Task: estimate the PBEsol on rescaled r²SCAN geometries result for a free-standing 0.71 nm thick (0001) film of WC (P-6m2) (5 atomic layers, both faces W-terminated, with 6.8 F atoms/nm² adsorbed in an ordered layer on the top face) (remark: not checked against measurements).
Answer: adsorption energy per F atom relative to ½ F2 (negative = bound, no ZPE) -3.78 eV

Q: What does DFT (r2SCAN) give for a substrate-free layer, 1.22 nm thick, parallel to the (100) plane of AlPt (P213) (thickness 10 atomic layers, each face terminated by Al and Pt and cut 0.92 Å above the subsurface Al/Pt layer, ordered F adatoms on the top face only, areal density 4.2 nm⁻²) (remark: not checked against measurements)?
A: The adsorption energy per F atom relative to ½ F2 (negative = bound, no ZPE) is -4.11 eV.